Simulation summary

We ran HSE06-D3(BJ)//r2SCAN+rVV10 on the etch step (*O)SiF3 + HF(g) → *OH + SiF4(g) (HF breaking the last Si-O back bond; once the site has reacted with 2 HF) on a-SiO2 with a free-OH surface coverage of 1.4 groups/nm² (reacting Si initially has nearest neighbors F at 1.56, 1.57 and 1.58 Å and O at 1.59 Å and loses its bond to the one at 1.59 Å, 1.45 nm² cell) (remark: one patch of a glass that a learned potential made; one site of one small amorphous model; the surface is metastable, as it has a lower form) and found that its calculated band gap of the thin slab before the reaction step, including surface states is 7.06 eV, its slab HOMO energy vs. vacuum before the reaction step is -9.25 eV, its slab LUMO energy vs. vacuum before the reaction step is -2.19 eV, its calculated band gap E_g of the thin slab after reaction (surface states included, any gas-phase product removed) is 7.12 eV, its E_HOMO of the reacted slab (E_vac = 0, any gas product removed) is -8.96 eV and its E_LUMO of the reacted slab (E_vac = 0, any gas product removed) is -1.84 eV.

We ran HSE06-D3(BJ)//r2SCAN+rVV10 on the etch step (*N)2(*NH)Si(OH) + HF(g) → (*N)2(*NH)SiF + H2O(g) (HF replacing OH, with a neighbouring group of the surface as the proton's relay) on β-Si3N4(0001) with OH and NH coverages of 6.0 and 6.0 nm⁻² (computational cell spanning 1.50 nm² in the surface plane) (remark: one edge is a state of the slab's back; the surface is metastable, as it has a lower form) and found that its calculated band gap of the thin slab before the reaction step, including surface states is 5.02 eV, its slab HOMO energy vs. vacuum before the reaction step is -7.26 eV, its slab LUMO energy vs. vacuum before the reaction step is -2.24 eV, its calculated band gap E_g of the thin slab after reaction (surface states included, any gas-phase product removed) is 4.99 eV, its E_HOMO of the reacted slab (E_vac = 0, any gas product removed) is -7.22 eV and its E_LUMO of the reacted slab (E_vac = 0, any gas product removed) is -2.23 eV.

We ran HSE06-D3(BJ)//r2SCAN+rVV10 on the reaction BH2* + H* → BH* + H2(g) (elimination from an adsorbed fragment; the group's H leaves with the other site's H, and its B atom bonds to that site) at two bonded surface atoms (Si-BH2 and Si-H) on otherwise H-terminated Si(110) (calculated in a cell of 1.25 square nanometers) (remark: its k-points omit Γ, so the gap may be too wide) and found that its calculated thin-slab band gap including surface states before the reaction is 2.33 eV, its slab HOMO energy vs. vacuum before reaction is -5.55 eV, its energy of the slab's lowest unoccupied state relative to the vacuum level before reaction is -3.22 eV, its calculated thin-slab E_g including surface states after reaction and desorption of any gaseous byproduct is 1.97 eV, its post-reaction HOMO level of the slab relative to E_vac (any gaseous by-product removed) is -5.36 eV and its post-reaction slab LUMO (vs. vacuum, any volatile product removed) is -3.38 eV.

When the etch step CHF3(g) → CHF2 (on 1 Mg and 1 O) + F (on 1 Mg) (CHF3 breaking its C-F bond) on bare MgO(100) (1.41 nm² cell) is calculated with r2SCAN+rVV10, the calculated band gap of the thin slab before the reaction step, including surface states is 4.07 eV, the calculated thin-slab bandgap (transition state, surface states included) is 3.22 eV and the calculated gap between the highest occupied and lowest unoccupied levels of the thin slab with adsorbed products, including surface states is 3.82 eV.

We ran r2SCAN+rVV10 on the etch step *AlCl2 + HCl(g) → *AlCl2-Cl + H (on 1 N) (HCl splitting its H-Cl bond; once the site has reacted with 2 HCl) on bare AlN(10-10) slab (computational cell spanning 0.93 nm² in the surface plane) (remark: the reference surface relaxed to a lower form; the saddle covers only a later part of the step; the site starts with other ligands than the equation's) and found that its calculated thin-slab bandgap (transition state, surface states included) is 2.73 eV.

When the etch step (*Ge)2(*GeH)GeH + HF(g) + NH3(g) → (*Ge)2(*GeH)GeF + H2(g) + NH3(g) (HF replacing H, with NH3 as the proton's relay) on Ge(100)-(2×1), with one H on each dimer atom (1.28 nm² cell) is calculated with HSE06-D3(BJ)//r2SCAN+rVV10 (remark: its k-points omit Γ, so the gap may be too wide), the calculated band gap of the thin slab before the reaction step, including surface states is 1.74 eV, the slab HOMO energy vs. vacuum before the reaction step is -5.11 eV, the slab LUMO energy vs. vacuum before the reaction step is -3.36 eV, the calculated thin-slab bandgap (transition state, surface states included) is 1.76 eV, the calculated band gap E_g of the thin slab after reaction (surface states included, any gas-phase product removed) is 1.75 eV and the E_HOMO of the reacted slab (E_vac = 0, any gas product removed) is -5.42 eV.